First-principles data

compound	case	functional	remark	preferred charge state for Fermi level at VBM (β-Ga$_{2}$O$_{3}$) [e]	ground-state charge q at the n-type limit (E$_{F}$ = CBM) of β-Ga$_{2}$O$_{3}$ [e]
Ti on Ga's site with added H near the interface of amorphous Al2O3 on β-Ga2O3(-201)	2.3 Å into the β-Ga2O3 from interface 1	HISS	one site in one model; shallow levels aren't counted; its depth differs with its charge	2	-1